DFT results

1. monoclinic Na2MgZrSeS3 [C2/m, no. 12], C2/m ordering, 44% unlike pairs: PET-OMAD-S (machine-learned potential) ΔE relative to the Pm configuration -0.172 meV atom⁻¹
2. monoclinic In4TeS3 [C2/m, no. 12], Cm ordering, 0% unlike pairs: PBEsol ΔE relative to the Pm configuration 4.100 meV atom⁻¹
3. VMo3B4 [P-1]: optB88-vdW (remark: doubtful: it includes the strain energy of another functional's geometry) ΔE relative to the Pm configuration 5.493 meV atom⁻¹
4. monoclinic In4N3P [Cc, no. 9]: PBEsol ΔE relative to the Pm configuration 3.195 meV atom⁻¹